Calculated properties

Calculations on an O atom (bonded to 2 In and 1 Ga; 2.45 Å from the defect) at interstitial H (charge -1; as a hydroxyl; nearest metals Ga at 2.6 Å, In at 2.7 Å, In at 2.7 Å, In at 2.8 Å and Ga at 3.0 Å) in amorphous ternary oxide containing indium and gallium in a mole ratio of 2 to 1 with LAK on r2SCAN geometries (remark: such values missed their lab check; a learned potential made the glass; it may ionize in a larger cell; metals trap two of the electrons, and in HSE06 such forms are almost never as stable as charge +1) yield a ¹⁷O quadrupolar coupling constant C_Q of 4.44 MHz.